{"compound": "reaction Al(acac)(CH3)2* → Al(acac)(CH3)* + CH3* on Al-terminated Ni2Al3(10-11)", "system": "acac: acetylacetonate", "method": "r2SCAN+rVV10//rev-vdW-DF2", "remark": "this method puts whole depositions too far uphill", "ΔE_rxn (species adsorbed separately) [eV]": -0.25}
{"compound": "RP Ca4Zr3O10", "system": "(001)-oriented single-domain P21/c film, misfit strain um = -2%, parent RP axes ordered a ≤ b, 0 K, fixed-strain boundary conditions", "method": "r2SCAN+rVV10 with PBEsol's Born charges and ε∞", "remark": "not checked against measurements; the Ruddlesden-Popper cell can't hold tilts that may lower it", "minimum principal static relative permittivity": 22.8, "principal static dielectric constant ε2 (ε1 ≤ ε2 ≤ ε3)": 26.8, "largest principal zero-frequency dielectric constant": 35.6}
{"compound": "clean Cu(110)", "system": "ordered monolayer of the phosphonic acid C8H19O3P (R-PO(OH)2 → RPO3H* + ½ H2, R = octyl)", "method": "BEEF-vdW on rev-vdW-DF2 geometries", "remark": "not checked against measurements; a thicker slab binds a little more weakly; a small difference, which magnifies errors", "ΔE_rxn per additional molecule for a coverage change from 3.19 to 3.72 nm⁻² (exothermic if negative) [eV]": -2.5, "ΔE_rxn per additional molecule for a coverage change from 3.72 to 4.46 nm⁻² (exothermic if negative) [eV]": -1.8}
{"compound": "amorphous 2:1:3 indium-gallium-zinc oxide", "system": "O atom (bonded to 1 In and 2 Zn; 3.09 Å from the defect) at interstitial H (charge -1; as H on metal; nearest metals In at 1.8 Å, Ga at 1.9 Å, Zn at 2.5 Å, Zn at 3.2 Å and In at 3.3 Å)", "method": "r²SCAN", "remark": "such values missed their lab check; a learned potential made the glass; usually not the lowest form at this charge; includes a lasting rearrangement of the glass", "nuclear quadrupole coupling constant C_Q of ¹⁷O [MHz]": 5.27, "quadrupole asymmetry parameter η": 0.47}
{"compound": "hydroxylated m-HfO2(-111) slab with 2.3 singly coordinated and 2.3 bridge-bonded OH groups per nm² of surface", "system": "N atom (in C9H17N2Zr; bonded to 2 C and Zr, and to Hf of the surface; one of 2 alike) of the adsorbed product of the step O-H* + ZrCp(NMe2)3 → O-Zr(C5H5)(NMe2)2* + HNMe2, θ = 0.76 nm⁻²", "method": "HSE06 ΔSCF on r2SCAN+rVV10 geometries", "remark": "not checked against measurements; the product may have lower forms", "N 1s core-level binding-energy shift relative to N bonded to 2 C and Zr in gaseous ZrCp(NMe2)3, averaged over 3 such atoms [eV]": 0.31}
{"compound": "wurtzite gallium nitride", "space_group": "P6_3mc, #186", "system": "Na at an interstitial site, defects of charge +1 at 1×10²⁰ cm⁻³, no scattering by free electrons or holes, mean over crystal directions", "method": "r2SCAN + T-matrix and Boltzmann transport", "remark": "this method missed its lab check on dopants that give free carriers; the defect's scattering is probably a little low", "200 K lattice thermal conductivity [W/m-K]": 233, "400 K lattice thermal conductivity [W/m-K]": 106, "600 K lattice thermal conductivity [W/m-K]": 71.7}
{"compound": "OH- and H-passivated Ge(100)-2×1 (one of each per dimer, OH lining one side of the row and H the other)", "system": "F atom (in F5W; bonded to W) of the adsorbed product of the step O-H* + WF6 → O-WF5* + HF, θ = 0.78 nm⁻²", "method": "r2SCAN ΔSCF on r2SCAN+rVV10 geometries", "remark": "not checked against measurements; the product may have lower forms", "initial-state contribution to the fluorine 1s chemical shift from fluorine bonded to tungsten in WF6 vapour [eV]": -1.84}
{"compound": "gaseous InOI", "system": "name: iodooxoindium", "method": "binary-encounter-Bethe (BEB) theory on G0W0 levels//ωB97X-D3(BJ)", "remark": "not checked against measurements", "total ionisation cross section σ_ion for 10 eV electrons [Å²]": 0.0950, "total ionisation cross section σ_ion for 12 eV electrons [Å²]": 0.900, "total ionisation cross section σ_ion for 15 eV electrons [Å²]": 2.72, "total ionisation cross section σ_ion for 20 eV electrons [Å²]": 5.24, "total ionisation cross section σ_ion for 30 eV electrons [Å²]": 8.27, "total ionisation cross section σ_ion for 50 eV electrons [Å²]": 10.7}
{"compound": "SiO2 layer on the (1-100) surface of GaN", "system": "Ga atom (bonded to 3 N at 1.85 to 1.88 Å; 2.4 Å from the defect's centre; 4.6 Å into the GaN from the interface) (the lower in binding energy of 2 such) at an N vacancy (charge +3; 3.4 Å into the GaN from the interface) in a stack", "method": "HSE06 ΔSCF", "remark": "atoms' shifts narrowly missed their lab check; one small model of the interface", "shift in the gallium 2p core-electron binding energy from its mean inside the pristine GaN [eV]": 2.16}
{"compound": "theta-alumina", "system": "H at an interstitial site paired with Si on the Al site, charge +1, spin 1/2, on the Al site with 4 O at a mean 1.77 Å, about C1 symmetry, nucleus: Si with 4 O at 1.66 to 1.70 Å, part of the defect, 1.92 Å from the atom with the most spin", "method": "PBEsol on HSE06 geometries", "remark": "this charge is never the stable one; the isotropic part lacks core polarization", "isotropic hyperfine constant a(²⁹Si) [MHz]": -46.6, "²⁹Si anisotropic hyperfine parameter b (with A∥ = a + 2b) [MHz]": -10.5}
{"compound": "one Sc interstitial in hydrogenated amorphous silicon carbide, a-SiC:H, at 42% H", "system": "net charge 0, mean of per-cell minimum-energy sites", "method": "r²SCAN", "remark": "not checked against measurements; the glass is a bond-switching model; charge or spin leaves the guest in some cells", "solution energy relative to bulk Sc [eV]": 0.22, "solution energy with a gas-phase Sc atom as reference [eV]": -3.79}
{"compound": "the gas-phase dissociation Sc(OH)(OEt)2⁺ → Sc(OH)(OEt) + OEt⁺ (rearranged)", "method": "ωB97M-V//ωB97X-D3(BJ)", "remark": "not checked against measurements", "E_diss at 0 K [eV]": 2.30}
{"compound": "CaF2", "space_group": "Fm-3m", "system": "Y on Ca's site next to a vacancy of F, charge 0", "method": "r²SCAN", "remark": "such values missed their lab check, which had only other elements", "average change in fluorine 1s binding energy from its perfect-crystal value for 3 atoms 2.3 Å from the defect center (initial-state approximation) [eV]": 0.36, "average change in calcium 2p binding energy from its perfect-crystal value for 3 atoms 2.9 Å from the defect center (initial-state approximation) [eV]": -0.28, "average change in fluorine 1s binding energy from its perfect-crystal value for 3 atoms 2.9 Å from the defect center (initial-state approximation) [eV]": 0.39, "average change in fluorine 1s binding energy from its perfect-crystal value for 3 atoms 3.5 Å from the defect center (initial-state approximation) [eV]": -0.11, "initial-state ΔBE(F 1s) vs. defect-free crystal (single atom at r = 3.6 Å from defect center) [eV]": 0.12, "average change in fluorine 1s binding energy from its perfect-crystal value for 2 atoms 4.0 Å from the defect center (initial-state approximation) [eV]": -0.02}
{"compound": "C2H2 on Si-terminated Mo3Si(110) with 17.7 preadsorbed Si atoms per nm²", "system": "cell cross-section 1.35 nm^2", "method": "optB88-vdW//rev-vdW-DF2", "remark": "the same calculation in rev-vdW-DF2 missed its lab check on clean surfaces; the search may have missed a lower arrangement of the layer", "adsorption energy ΔE_ads (exothermic negative) [eV]": -2.35, "adsorption energy relative to that on the clean surface (positive = destabilized) [eV]": -0.14}
{"compound": "intermediate minimum on the potential energy surface for the gas-phase ligand exchange ZrF4 + TiCl4 → ZrClF3 + TiCl3F", "system": "total spin 0, having both the existing and the new bonds", "method": "ωB97M-V//ωB97X-D3(BJ)", "remark": "not checked against measurements", "enthalpy minus the summed enthalpies of the isolated reactants, all at 298 K [kJ/mol]": -31.3}
{"compound": "atomic O adsorbed on Ru/Si-terminated CsCl-type RuSi(110) precovered with 6.2 CO per nm²", "system": "0.97 nm² cell", "method": "RPBE//rev-vdW-DF2", "remark": "the same calculation in rev-vdW-DF2 missed its lab check on clean surfaces", "reaction energy of formation from gaseous H2O and gaseous H2 [eV]": 0.03, "adsorption energy relative to that on the clean surface (positive = destabilized) [eV]": -0.24}
{"compound": "added Y atom in a-AlN", "system": "+1 charge state, average over supercells", "method": "r2SCAN+rVV10 on r2SCAN geometries", "remark": "not checked against measurements; a learned potential made the glass; a lower path may be missing", "diffusion barrier for 10 Å of travel starting at the global-minimum site [eV]": 4.45}
{"compound": "cubic cadmium telluride", "system": "H at an interstitial site paired with H at an interstitial site, charge 0, atom: Te with 4 Cd at 2.83 to 2.86 Å, 3.3 Å from the defect", "method": "r2SCAN ΔSCF", "remark": "such values missed their lab check, which had only other elements", "Te 3d binding energy shift with respect to the pristine bulk [eV]": -0.04, "initial-state Te 3d binding-energy shift with respect to the pristine crystal [eV]": -0.04, "final-state contribution to the Te 3d core-level shift relative to the perfect crystal [eV]": 0.00}
{"compound": "amorphous 1:3:6 indium-gallium-zinc oxide", "system": "H atom (neighbours Zn at 1.58 Å (which has 3 O), In at 2.23 Å (5 O); nearest O at 2.47 and 2.54 Å) at interstitial H (charge -1; as H on metal; nearest metals Zn at 1.6 Å, In at 2.2 Å, Zn at 2.6 Å, Ga at 2.7 Å and Ga at 3.1 Å)", "method": "r²SCAN", "remark": "such values missed their lab check, which had only other elements; a learned potential made the glass; usually not the lowest form at this charge; includes a lasting rearrangement of the glass", "²H quadrupole coupling constant C_Q [MHz]": 0.076, "quadrupole asymmetry parameter η": 0.09}
{"compound": "rhombohedral BaTiO3", "space_group": "R3m", "system": "interstitial Ni, with the pure elements as reservoirs", "method": "HSE", "remark": "a lower state may be missing; a hybrid suits this metal reservoir poorly; not checked against measurements", "defect formation energy with EF halfway between the VBM and CBM [eV]": 1.24, "favored charge state for the Fermi level at the gap center [e]": 2, "defect formation energy ΔHD,q (q = +3, EF = EV) [eV]": -3.69, "defect formation energy ΔHD,q (q = +2, EF = EV) [eV]": -2.92, "defect formation energy ΔHD,q (q = +1, EF = EV) [eV]": -0.11, "defect formation energy ΔHD,q (q = 0, EF = EV) [eV]": 3.61}
{"compound": "gaseous RuH(PF3)2", "system": "name: hydridobis(trifluorophosphine)ruthenium", "method": "binary-encounter-Bethe (BEB) theory on G0W0 levels//ωB97X-D3(BJ)", "remark": "not checked against measurements", "σ_max (total electron-impact ionization) [Å²]": 18.9, "incident electron energy at maximum ionization cross section [eV]": 96}
{"compound": "bare zinc-blende ZnS(110)", "system": "O atom (bonded to C, and to Zn of the surface; accepting an H bond from O) of intact adsorbed acetylacetone (enol), coverage 0.82 per nm²", "method": "r2SCAN ΔSCF on r2SCAN+rVV10 geometries", "remark": "its lab check passed, but had no case like this; less sure, as electrons probably drifted into a level that the hole pulls down", "O 1s binding energy (referenced to the vacuum level of the adsorbate-free surface, calibrated to one measured line) [eV]": 537.72}
{"compound": "cluster of 2 Sb atoms on the bare ZrN(100) surface", "system": "no reaction with the surface", "method": "RPBE", "remark": "the same calculation in r2SCAN+rVV10 missed its lab check; the program warned about an electronic state", "total energy difference, heaped or upright configuration minus flat-lying configuration [eV]": 1.06}
{"compound": "β-gallium oxide", "system": "Pb on the Ga site, charge 0, spin 1/2, on the Ga site with 6 O at a mean 2.00 Å, about Cs symmetry, nucleus: O with 3 Ga at 1.86 to 2.07 Å and 1 Pb at 2.34 Å, 2.34 Å from the atom with the most spin, mean of 2 alike", "method": "PBEsol on HSE06 geometries", "remark": "this charge is never the stable one", "isotropic ¹⁷O hyperfine constant A_iso [MHz]": -46.6, "¹⁷O anisotropic hfi parameter (A∥ − a)/2 [MHz]": -10.3, "¹⁷O NQCC [MHz]": -2.52, "∫(ρ↑ − ρ↓) dV over the atom's Voronoi cell [electrons]": 0.068}